When gaseous SnCl3(NHMe) (name: trichloro(methylamido)tin) is calculated with PBE0-D3(BJ)//ωB97X-D3(BJ) (remark: not checked against measurements), the IP_vert is 9.56 eV, the vertical electron affinity EA_v is 0.67 eV, the adiabatic electron affinity is 2.05 eV and the first VDE of the corresponding monoanion is 3.44 eV.

We ran r²SCAN-D4//ωB97X-D3(BJ) on gaseous WO2(OH) (name: hydroxodioxotungsten) (remark: not checked against measurements) and found that its IP_vert is 9.71 eV, its adiabatic IP is 9.05 eV, its vertical electron affinity EA_v is 1.77 eV, its adiabatic electron affinity is 1.95 eV and its first VDE of the corresponding monoanion is 2.08 eV.